Computed values

[r2SCAN+rVV10 shifted to the HSE06 gap] C29H32N4O4 [I-4]: onset of direct absorption at 1 per μm = 4.18 eV, computed onset above band gap = 0.02 eV, onset of direct absorption at 10 per μm = 4.19 eV, direct absorption at 589 nm = 0.00 per μm, efficiency of an ideal solar cell 0.5 μm thick by direct absorption = 0.0 %
[r2SCAN+rVV10 shifted to the HSE06 gap] NH4N5 [Pcca]: onset of direct absorption at 1 per μm = 7.51 eV, computed onset above band gap = 0.34 eV, onset of direct absorption at 10 per μm = 7.78 eV, direct absorption at 589 nm = 0.00 per μm, efficiency of an ideal solar cell 0.5 μm thick by direct absorption = 0.0 %